DFT results

Compound & Functional & Remark & Transition level above valence band (-1/-2) [eV] & Transition level below conduction band (-1/-2) [eV] & Transition level relative to the vacuum level (-1/-2) [eV] \\
\hline
Ge on Se's site in free-standing monolayer GeSe (puckered) & r2SCAN+rVV10 & an unsure charge correction; such values missed their lab check & 1.82 & -0.21 & -3.17 \\